Simulation summary

Sr6ScAlB6O18 in R-3, #148, free holes by r2SCAN+SOC (remark: The holes are so heavy that they may hop rather than move in bands, which the calculation assumes) -> Seebeck coefficient at 900 K (doping 1e+18 per cm³) 868 μV/K, Seebeck coefficient at 900 K (doping 1e+19 per cm³) 670 μV/K, Seebeck coefficient at 900 K (doping 1e+20 per cm³) 472 μV/K, Seebeck coefficient at 900 K (doping 1e+21 per cm³) 272 μV/K
silver indium selenide (AgIn3Se5) in P1, #1, n-type conduction by r2SCAN+SOC -> Seebeck coefficient at 300 K (doping 1e+18 per cm³) -228 μV/K, Seebeck coefficient at 300 K (doping 1e+19 per cm³) -81 μV/K, Seebeck coefficient at 300 K (doping 1e+20 per cm³) -24 μV/K